1. stannite Cu2CdGeSe4 (I-42m), -1.2% biaxial strain in the (001) plane: PET-OMAD-S (machine-learned potential) E_strained − E_unstrained 1.364 meV per atom, ⟨σ∥⟩ (tension positive) -0.813 GPa
2. CsHF (C2/m), +1.5% uniaxial strain parallel to [100]: GGA-PBEsol E_strained − E_unstrained 0.568 meV per atom, applied uniaxial stress (σ > 0 for tension) 0.511 GPa
3. LiTlCl2 (Cmcm), ε_biax = +3% in the (010) plane, all other strains zero: r²SCAN E_strained − E_unstrained 6.606 meV per atom, ⟨σ∥⟩ (tension positive) 1.286 GPa
4. NaBC (P6_3/mmc), biaxially strained by -3% in the (0001) plane: TM E_strained − E_unstrained 31.70 meV per atom, ⟨σ∥⟩ (tension positive) -19.14 GPa
5. γ-TeO2 (P212121), +4.5% shear strain between [010] and [001]: optB88-vdW (remark: doubtful: it relaxed to a cell whose proportions differ from the given one's by over 8%) E_strained − E_unstrained 5.038 meV per atom, shear stress 2.273 GPa
6. BeCd2Te3 (P3m1), biaxially strained by -1.2% in the (0001) plane: PBEsol+D3(BJ) E_strained − E_unstrained 2.250 meV per atom, ⟨σ∥⟩ (tension positive) -0.980 GPa
7. LiSc2TaO6 (R3), +2.25% biaxial strain in the (0001) plane, other dimensions held: MACE-MPA-0 (machine-learned potential) E_strained − E_unstrained 10.90 meV per atom, ⟨σ∥⟩ (tension positive) 6.306 GPa
8. SrBi2O6 (P-31m), biaxially strained by +4.5% in the (10-10) plane: SCAN+rVV10 E_strained − E_unstrained 22.44 meV per atom, ⟨σ∥⟩ (tension positive) 5.035 GPa
9. W3MoS4Te4 (P3m1), -3% biaxial strain in the (0001) plane: LDA E_strained − E_unstrained 29.52 meV per atom, ⟨σ∥⟩ (tension positive) -7.930 GPa
10. chalcopyrite cadmium germanium phosphide (I-42d), -1.5% axial strain along [001] at fixed cross-section: r²SCAN E_strained − E_unstrained 1.600 meV per atom, applied uniaxial stress (σ > 0 for tension) -1.528 GPa
11. KNaTiF6 (P312), ε_biax = +3% in the (10-10) plane, all other strains zero: PET-OMat-S (machine-learned potential) E_strained − E_unstrained 4.381 meV per atom, ⟨σ∥⟩ (tension positive) 1.263 GPa
12. ceria (CeO2) (Fm-3m), +1% biaxial strain in the (001) plane: LAK E_strained − E_unstrained 2.774 meV per atom, ⟨σ∥⟩ (tension positive) 3.813 GPa
13. Cd4HgS3Te2 (R3m), under +6.75% shear between [11-20] and [1-100]: PET-OMat-S (machine-learned potential) E_strained − E_unstrained 7.195 meV per atom, shear stress 1.126 GPa
14. RuIn3 (P4_2/mnm), ε_biax = +2% in the (110) plane, all other strains zero: PET-OMAD-S+D3(BJ) (machine-learned potential) E_strained − E_unstrained 12.05 meV per atom, ⟨σ∥⟩ (tension positive) 4.321 GPa
15. B3NP2 (Imm2), +3.6% uniaxial strain parallel to [001]: PET-OMAD-S (machine-learned potential) E_strained − E_unstrained 13.66 meV per atom, applied uniaxial stress (σ > 0 for tension) 13.17 GPa
16. ScTlSnBr6 (P312), +1.5% uniaxial strain parallel to [1-100]: GGA-PBEsol E_strained − E_unstrained 0.273 meV per atom, applied uniaxial stress (σ > 0 for tension) 0.173 GPa
17. Mg2Al2Te4Se (P-3m1), +1% axial strain along [1-100] at fixed cross-section: HSE06+D3 (remark: doubtful: the run may have ended in a false, metastable or unconverged electronic or spin state) E_strained − E_unstrained 0.764 meV per atom, applied uniaxial stress (σ > 0 for tension) 0.835 GPa
18. cubic boron arsenide (F-43m), biaxially strained by +1% in the (110) plane: GGA-PBEsol E_strained − E_unstrained 2.938 meV per atom, ⟨σ∥⟩ (tension positive) 3.456 GPa
19. HfSe3 (P21/m), +2.25% shear strain between [100] and [010]: rVV10 E_strained − E_unstrained 1.029 meV per atom, shear stress 0.587 GPa
20. GaAlNP (P3m1), +1.5% uniaxial strain parallel to [0001]: MACE-MPA-0+D3(BJ) (machine-learned potential) E_strained − E_unstrained 1.804 meV per atom, applied uniaxial stress (σ > 0 for tension) 2.529 GPa
21. CaBi (P6_3/mmc), biaxially strained by -1.6% in the (0001) plane: r2SCAN+SOC (remark: doubtful) E_strained − E_unstrained 4.546 meV per atom
22. HfGeO4 (hafnium germanate) (Cmmm), biaxially strained by +2% in the (001) plane: rMS-RPBEl E_strained − E_unstrained 7.729 meV per atom, ⟨σ∥⟩ (tension positive) 6.177 GPa
23. delafossite YCuO2 (R-3m), -2% biaxial strain in the (11-20) plane: r2SCAN+SOC E_strained − E_unstrained 10.34 meV per atom, ⟨σ∥⟩ (tension positive) -5.476 GPa
24. cuprite cuprous oxide, -1.5% uniaxial strain parallel to [110]: PET-OMat-S (machine-learned potential) E_strained − E_unstrained -0.701 meV per atom, applied uniaxial stress (σ > 0 for tension) 0.204 GPa